Computed values

## neutral Si–O bond hydrolysis in SiF$_3$–OSi(OH)$_3$ (SiO$_2$ cluster model) in water, associative reaction in pure water with 2 more waters included explicitly
ωB97M-V/SMD//B3LYP-D4 results
remark: this method missed its lab check
relative free energy ΔG of the adduct INT3 at 25 °C with the separated reactants as reference: 24.9 kJ/mol
free energy of the Si–O bond-breaking transition state TS4 relative to the isolated reactants at 25 °C: 34.4 kJ/mol
Gibbs free energy change from the separated reactants to the product complex at 25 °C: 17.6 kJ/mol

## bare TiN(100), surface N atom (bonded to 5 Ti, and to Si of the adsorbate; 0.3 Å above the adsorbate-free surface's top heavy atom) beside intact adsorbed Si(OEt)4, coverage 0.86 per nm²
r²SCAN ΔSCF on r²SCAN+rVV10 geometries results
remark: its lab check passed, but had no case like this
initial-state component of the N 1s binding energy shift with respect to the substrate line: -0.23 eV

## alpha-Al2O3 in R-3c, Ge on Al's site next to Mg on Al's site, charge +1, spin 1/2, about C1 symmetry, nucleus: O with 4 Al at 1.86 to 1.97 Å, 2.45 Å from the atom with the most spin
HSE06 results
remark: HSE06, which gave the structure, may spread the hole too far
PAW-sphere p spin population of the atom: 0.069 electrons

## hydroxylated (001) face of monoclinic-phase HfO$_2$ bearing 7.6 bridging OH groups per square nanometer, surface O atom (bonded to H and 2 Hf, and to Al of the adsorbate; 0.1 Å above the adsorbate-free surface's top heavy atom; one of 2 alike) beside reacted AlCl3 (split into AlCl2 (on Hf and O) and Cl (on Hf)), 0.95 nm⁻² coverage
r²SCAN on r²SCAN+rVV10 geometries results
remark: other products may be lower
atoms-in-molecules (AIM) charge on O in the ground state: -1.45 e
Bader charge of O with the core hole (hole charge included): -0.90 e
range of initial-state O 1s core-level shifts among like atoms (max − min): 0.24 eV

## reaction AlH3(N(CH3)3)* → AlH3* + N(CH3)3* on Ru(0001) precovered with 1.3 hfac per nm², 1.59 nm² cell, hfac: hexafluoroacetylacetonate
r²SCAN+rVV10//rev-vdW-DF2 results
remark: the same calculation in rev-vdW-DF2 missed its lab check on clean surfaces' barriers; it may split as it lands
activation barrier relative to the adsorbed reactant: 1.96 eV

## amorphous InZnO_x (In/Zn = 1/2), O atom (bonded to 2 In and 1 Zn at 1.91 to 2.12 Å), defect-free, melt-quenched sample 4
LAK on r²SCAN geometries results
remark: such values missed their lab check; a learned potential made the glass
nuclear quadrupole coupling constant C_Q of ¹⁷O: 5.26 MHz

## α-cristobalite SiO2(101) with 4.9 single silanols per nm², reaction O-H* + O-Zr(NMe2)3* → (O)2Zr(NMe2)2* + HNMe2 (later ligand exchange; following O-H* + Zr(NMe2)4 → O-Zr(NMe2)3* + HNMe2; the grafted Zr is bonded to one O and one OH of the surface), 1.63 nm² cell
rev-vdW-DF2//r²SCAN+rVV10 results
remark: r2SCAN+rVV10 missed its lab check on barriers; the starting surface has a lower form
energy barrier: 0.00 eV
reverse energy barrier from the product state before desorption: 1.05 eV
overall activation energy (maximum energy increase from any state to any later state, including desorption): 0.87 eV

## wurtzite gallium nitride in P6$_3$mc, hexagonal, Li–Cd defect pair (Li$_\text{i}$–Cd$_\text{Ga}$), lowest-energy configuration for each charge state
HSE06 results
remark: not checked against measurements
hydrostatic strain-induced shift in formation energy for charge state q = +1 at ΔV/V = -1.5%, with E$_F$ at the valence band maximum: 241 meV
hydrostatic strain-induced shift in formation energy for charge state q = +1 at ΔV/V = +1.5%, with E$_F$ at the valence band maximum: -235 meV
formation energy at -2% (001) biaxial strain relative to the unstrained crystal, charge state +1, Fermi level at the valence band maximum: 461 meV
formation enthalpy change of the defect in charge state +1 with uniaxial loading along [100] to -1% strain, preferred orientation, Fermi energy at the valence-band edge: 100 meV
formation enthalpy change of the defect in charge state +1 with uniaxial loading along [100] to +1% strain, preferred orientation, Fermi energy at the valence-band edge: -63 meV

## In-Ga-Zn oxide (amorphous, 3:2:1 metal atomic ratio), O atom (bonded to 1 Ga and 3 Zn; 3.85 Å from the defect) at interstitial H (charge +1; as a hydroxyl; nearest metals Ga at 2.2 Å, Ga at 2.4 Å, Zn at 2.5 Å, In at 3.0 Å and In at 3.0 Å)
r2SCAN results
remark: not checked against measurements; a learned potential made the glass; without the cell's charged background, about 0.2 eV higher per unit of positive charge; with the core hole its sign may differ
O 1s binding energy shift in the initial-state approximation, relative to the O mean in the pristine film: 0.06 eV
O 1s BE shift (initial state only, same atom, defective minus pristine): 0.07 eV

## gaseous Rh(CO)(NO), name: carbonyl(nitrosyl)rhodium
G0W0@ωB97X-D3(BJ)//ωB97X-D3(BJ) results
remark: not checked against measurements
binding energy of occupied level 7, counted from the highest, with levels of like energy grouped: 17.5 eV
binding energy of occupied level 8, counted from the highest, with levels of like energy grouped: 18.9 eV
binding energy of occupied level 9, counted from the highest, with levels of like energy grouped: 22.3 eV
binding energy of occupied level 10, counted from the highest, with levels of like energy grouped: 34.7 eV
binding energy of occupied level 11, counted from the highest, with levels of like energy grouped: 36.5 eV

## an O vacancy in amorphous In-Sn-Zn oxide (In:Sn:Zn = 1:1:1), mean over 3 sites with 2 Sn + 1 Zn around the O site, Fermi level at the conduction band minimum, against ½O2
HSE06 results
remark: a learned potential made the glass; not checked against measurements
formation energy at charge +2: 1.86 eV

## aqueous conversion of [Sb(H2PO4)2(OH)(H2O)] (seesaw, singlet, ligand bound by 2 phosphoryl O, protonated at phosphoryl O ×4) to [Sb(H2PO4)2(OH)(H2O)2] (square pyramidal, singlet, ligand bound by 2 phosphoryl O, protonated at phosphoryl O ×4), balanced by liquid water; ligand, in any protonation state: phosphate
LC-ωPBE-D3(BJ)/SMD//B3LYP-D4 with no outer waters results
remark: not checked against measurements
ΔG°(25 °C): 3.2 kJ/mol